Calculated properties

compound & case & theory & remark & result \\
\hline
Si-C bond-breaking step in the aqueous etch of Si(OSiH3)2(OH)-CH3 (cluster model of an organosilicate low-k dielectric) by water aided by ethylenediamine & microsolvated by 3 extra waters, 1 mol/L etchant, associative route & r2SCAN-D4/SMD//B3LYP-D4 & this method missed its lab check; the change with temperature is unreliable & base-10 logarithm of the per-bond Eyring rate in s⁻¹ at 80 °C and an etchant concentration of 1 mol L⁻¹ -10.0 \\
activated complex in the gas-phase protolytic reaction between BI2CH3 and HI that yields BI3 and CH4 & reaction path with 2S+1 = 1 & ωB97X-D3(BJ) & - & H-C distance (forming bond) 1.46 angstrom; forming-bond H-C Mayer BO 0.27 \\